Simulation summary

| formula | system | theory | remark | mean nearest-neighbor distance of V [Å] | displacement of V from the lattice site [Å] | mean nearest-neighbor distance of the replaced atom in the undoped host [Å] |
|---|---|---|---|---|---|---|
| 2H-WSe2 (space group P63/mmc) with V replacing 2% of the W atoms (3.2×10²⁰ cm⁻³) | bulk layered crystal, periodic array of neutral dopants, at the undoped r2SCAN+rVV10 lattice, site symmetry -6m2 | r2SCAN+rVV10 | not checked against measurements | 2.483 | 0.00 | 2.533 |
| 2H-WSe2 (space group P63/mmc) with V replacing 3.12% of the W atoms (5.0×10²⁰ cm⁻³) | bulk layered crystal, periodic array of neutral dopants, at the undoped r2SCAN+rVV10 lattice, site symmetry -6m2 | r2SCAN+rVV10 | not checked against measurements | 2.482 | 0.00 | 2.533 |